First-principles data

| compound | system | functional | remark | E_B(Ir 4f7/2) (E_F = 0, calibrated to one experimental line) [eV] | Ir 4f7/2 relative binding energy (substrate line set to zero) [eV] |
|---|---|---|---|---|---|
| uncovered (111) face of iridium | surface Ir atom (bonded to 9 Ir, and to 2 C of the adsorbate; 0.2 Å above the adsorbate-free surface's top heavy atom; one of 2 alike) beside the adsorbed product of the step Ru(EtCp)2 → Ru(EtCp)* + EtCp*, coverage 0.98 per nm² | PBEsol ΔSCF on r2SCAN+rVV10 geometries | its lab check passed, but had no case like this; the product may have lower forms | 60.61 | -0.19 |